DFT results

VTeSe (space group P-3m1), on the lattice of SnTeSe by rev-vdW-DF2 => net moment 0.44 μB/atom
K2CuAuI6 (space group I4/mmm) by HSE06 hybrid DFT => computed band gap 1.07 eV
tetragonal Ag₅FBr₄ (space group I4/mmm) by GFN1-xTB (tight binding) => mean electron mass 0.87 m_e
Nb3Co3Ge2Si (space group P-62m) by mBEEF (remark: doubtful: it includes the strain energy of another functional's geometry) => energy of formation -0.49 eV/atom
hexagonal LuScCu₂Si₂ (space group P-6m2) by DFT (PBEsol) => volume 16.2 Å³/atom
hexagonal niobium disulfide (NbS₂) (space group P6₃/mmc), -3% [11-20] uniaxial strain by GFN1-xTB (tight binding) (remark: doubtful: it relaxed to a cell whose proportions differ from the given one's by over 8%) => volume 15.3 Å³/atom
monoclinic MgAg₂SiOSe₃ (space group Cm) by DFT (PBEsol) => energy of formation -0.75 eV/atom
tetragonal Al₅N₃As₂ (space group I4/mmm) by SOGGA => energy of formation -0.28 eV/atom
trigonal LaZrPd₂Ge₂ (space group P-3m1) by MACE-MPA-0 (machine-learned potential) => bulk modulus 98 GPa
tetragonal W₂CoPt₂Ni (space group P4mm) by DFT (PBEsol) => density of states within about 0.2 eV of the Fermi level 1.060 states/eV per atom, spin polarisation near the Fermi level -47.40 %, shear modulus (Hill average) 138.2 GPa, Young's modulus (Hill average) 356.3 GPa, elastic constant C11 540.3 GPa, elastic constant C12 127.4 GPa
rhombohedral Mg₂Sn₅S₅Se₂ (space group R3m) by DFT-LDA (remark: doubtful: it includes the strain energy of another functional's geometry) => energy of formation -0.74 eV/atom
MoSi2-type Ti2Pd (space group I4/mmm), +1.5% uniaxial strain along [001], other dimensions held by LAK => density of states within about 0.2 eV of the Fermi level 0.610 states/eV per atom, mean Fermi velocity 4.414 10⁵ m/s
tetragonal MgCoCu₂B (space group P4/mmm) by r2SCAN meta-GGA => bulk modulus 144 GPa
Fe4Pt4Ni (space group I4/mmm), at 16 GPa by HSE06 hybrid DFT => computed band gap 0.00 eV
trigonal indium(I) selenide (In₂Se) (space group P-3m1) by r2SCAN+rVV10 => volume 27.0 Å³/atom
Sn2Pb3S2Se3 (space group R3m) by r2SCAN meta-GGA => energy of formation -0.56 eV/atom
cubic LiTiCoSn (space group F-43m), using the LiTiRhSn cell parameters by PET-OMat-S (machine-learned potential) => longitudinal speed of sound in a polycrystal 4.840 km/s, transverse speed of sound in a polycrystal 2.750 km/s, elastic Debye temperature 364.1 K
beta-acetonitrile (C₂H₃N) (space group Cmc2₁), P = 1 GPa by HSE06+D3 => mean electron mass 1.11 m_e
rhombohedral Mg₄PdAg₂ (space group R-3m) by r2SCAN meta-GGA => bulk modulus 64 GPa
monoclinic HfSn₄S₈Se₂ (space group C2/m), (001)-plane biaxial strain: -3% by rev-vdW-DF2 => energy relative to the unstrained cell 11.98 meV/atom, mean in-plane stress, positive in tension -2.781 GPa
tetragonal Pb₄Fe₃O₈F (space group P4/mmm), P = 3 GPa by AM05 => net moment 0.75 μB/atom
orthorhombic HoSCl (space group Pmmn) by r2SCAN-L => hole mass (harmonic mean over directions) 0.519 m_e, largest spin moment on one atom 3.778 μB
orthorhombic Mg₂HgSSe₂ (space group Cmc2₁) by r2SCAN meta-GGA => energy of formation -1.08 eV/atom
orthorhombic Hf₂SSeTe₂ (space group Pmm2) by MACE-MPA-0 (machine-learned potential) => energy of formation -1.00 eV/atom